NbTiCAs in P-3m1, trigonal, (11-20) surface plane, t_film = 8.1 Å by r2SCAN+D3(BJ)-ATM -> electron work function 4.21 eV
Ag2Co2TeO6 in C2/m by EV93 -> magnetic moment 0.55 μB/atom
Hg3SSeTe in Imm2, orthorhombic, neutral point defect V_{Hg} (next to 2 Se and 2 Te), calculated in a cell of 30 atoms by DFT-r2SCAN -> average outward breathing displacement of the defect's nearest neighbours -0.449 Å, maximum change in position of a host atom 0.826 Å
SnPt3 in P6_3/mmc, hexagonal by DFT (LDA) -> DOS near E_F (about ±0.2 eV) 0.597 states/eV per atom
Nb2Ta2CN3 in P-3m1, trigonal, (11-20) surface plane, t_film = 7.7 Å by PET-OMAD-S (machine-learned potential) -> E_surf 2.47 J/m2
PbNiNa2O4 in P2/m, monoclinic, point defect F_{O} (next to 3 Na, 2 Ni and 1 Pb), x_F = 25% by DFT-r2SCAN -> a 5.397 Å, b-axis lattice constant 3.629 Å, c-axis length 5.577 Å, mean dopant-site bond length (CN = 6) 2.495 Å, ΔV/V (per-atom volumes) 12.21 %
ordered W1.5Mo0.5Cr in P4/mmm, tetragonal, (110) surface plane, t_film = 4.3 Å by DFT-r2SCAN -> electron work function 4.65 eV
Ni2AgCuAl6 in P3m1, (11-20) surface, 8.2 Å film by mBEEF -> electron work function 4.71 eV
Ge4Si3C3 in Cm, monoclinic, neutral point defect V_{Si} (next to 4 Ge), calculated in a cell of 30 atoms by DFT-r2SCAN (remark: doubtful: the cell's symmetry or starting geometry may have kept it from a lower structure) -> average outward breathing displacement of the defect's nearest neighbours -0.355 Å, maximum change in position of a host atom 1.387 Å
Mg2RhAl3 in R-3m, Au substituting for Rh, 1 in 4 by r2SCAN+rVV10 (remark: doubtful) -> DOS near E_F (about ±0.4 eV) 0.323 states/eV per atom
TiWMn4 in F-43m by DFT (LDA) -> DOS near E_F (about ±0.4 eV) 1.463 states/eV per atom
Al2LaBaGe2 in P-3m1, trigonal, (11-20) surface plane, t_film = 6.4 Å by DFT-HSE06 (remark: doubtful: it includes the strain energy of another functional's geometry) -> E_surf 0.91 J/m2
Heusler GaMnCo2 by PBEsol+SOC -> DOS near E_F (about ±0.4 eV) 0.714 states/eV per atom, maximum spin magnetic moment on a single atom 2.659 μ_B, maximum absolute local orbital moment 0.017 μ_B; vs experiment: ordered moment = 3 μB (L21, for Mn)
Bi3SbSe6 in P2_1/m, monoclinic, (010) surface plane, t_film = 4.1 Å by DFT-r2SCAN -> computed band gap 1.73 eV
NbS in P-3m1, Na substituting for Nb, 1 in 18 by r2SCAN+D3(BJ)-ATM+SOC -> DOS near E_F (about ±0.4 eV) 0.546 states/eV per atom
ordered Ga0.75Al0.25P in I2_12_12_1, orthorhombic, point defect In_{Al}, 1-in-4 replacement by DFT-HSE06 -> computed largest gap near E_F 2.252 eV, computed E_LUMO − E_HOMO 2.252 eV